Calculated properties

Within LDA, epsilon-InSe (P-6m2) (+1% uniaxial strain along [11-20]) is found to have a volume of 28.0 Å³ per atom.
Sb2Se5 (Fdd2) was studied in evGW0@r2SCAN, where its calculated band gap equals 2.10 eV.
CoPtSi2 (Pmc21) was studied in BEEF-vdW, where its density of states within about 0.2 eV of the Fermi level equals 0.265 states/eV per atom.
Within HSE06+D3(BJ), ClF5 (Cmc21) is found to have a calculated band gap of 5.79 eV.
Within HSE, Mg3ZnSi2O8 (Cm) (remark: without LO-TO splitting) is found to have a highest zone-center phonon of 890 cm⁻¹.
Within GGA-PBEsol, Ti4Pt4In2BiSb (I-4) (ε_[110] = +3%, uniaxial) is found to have a lowest optical phonon at the zone centre (negative if imaginary) of 69.65 cm⁻¹.
Within SOGGA, ScTaMo4 (F-43m) is found to have a calculated band gap of 0.00 eV.
Ta2CSe2 (R-3m) was studied in LDA, where its density of states within about 0.2 eV of the Fermi level equals 0.194 states/eV per atom.
Within MACE-MPA-0+D3(BJ) (machine-learned potential), Mg2CdZnO4 (P4mm) is found to have a shear modulus (Hill average) of 54.55 GPa, a Young's modulus (Hill average) of 145.3 GPa, an elastic constant C11 of 274.5 GPa, an elastic constant C12 of 94.56 GPa, an elastic constant C13 of 125.5 GPa and an elastic constant C33 of 136.9 GPa.
Within vdW-DF-C09, CuSiSO2 (Pmc21) (remark: doubtful: the run may have ended in a false, metastable or unconverged electronic or spin state) is found to have a largest spin moment on one atom of 0.000 μB.
Within HSE, NbMoPt6 (P-6m2) is found to have a bulk modulus of 288 GPa.
Within HSE, LaTaO4 (C2/c) (remark: doubtful: it includes the strain energy of another functional's geometry) is found to have a formation energy of -3.36 eV per atom.
Within HSE, K2AgOI (P4/mmm) (in the K2NaOI lattice) is found to have a calculated smallest direct gap of 2.472 eV.
ScGaAl2N4 (Pm) (-1.5% biaxial strain parallel to (100)) was studied in PET-OMat-S (machine-learned potential), where its energy relative to the unstrained cell equals 5.632 meV/atom and its mean in-plane stress, positive in tension equals -5.154 GPa.
Al3As3Si3Se2S (P31m) was studied in HSE06+D3, where its highest zone-centre vibration of the computed cell equals 509.9 cm⁻¹ and its energy of mixing from AlAsSiS and AlAsSiSe in the P3m1 structure equals -1.881 meV/atom.
ZrTe2S6 (C2/m) was studied in HSE06+D3(BJ), where its calculated band gap equals 1.31 eV.
Within optB88-vdW, Ti3Se (Cmcm) (in the Ti3S lattice) is found to have a calculated band gap of 0.00 eV.
Ca2Ti2SnSiO10 (C2) was studied in PET-OMAD-S (machine-learned potential), where its lowest optical phonon at the zone centre (negative if imaginary) equals -129.8 cm⁻¹.
Within WC+SOC, MgScAuPt (P4mm) (in the MgScIrPt lattice) is found to have a density of states within about 0.2 eV of the Fermi level of 0.411 states/eV per atom and a mean Fermi velocity of 7.062 10⁵ m/s.
Within GGA-PBEsol, GaAl3P2As2 (Pmm2) (under an applied pressure of 6 GPa) is found to have a lowest optical phonon at the zone centre (negative if imaginary) of 67.33 cm⁻¹, a mean lattice thermal conductivity at 300 K of 28.29 W/(m K) and a mean lattice thermal conductivity at 300 K with a single isotope of each element of 28.52 W/(m K).
Within GGA-PBEsol, BeCd3Se4 (P-43m) is found to have a volume of 24.9 Å³ per atom.
Mg2ZnN2 (I4/mmm) was studied in GGA-PBEsol, where its volume equals 11.8 Å³ per atom.
Within GGA-PBEsol, Sr2TeF2 (I4/mmm) is found to have a volume of 22.2 Å³ per atom.
ScAl5N6 (P3m1) (-1.5% biaxial strain parallel to (0001)) was studied in HSE, where its calculated smallest direct gap equals 4.164 eV.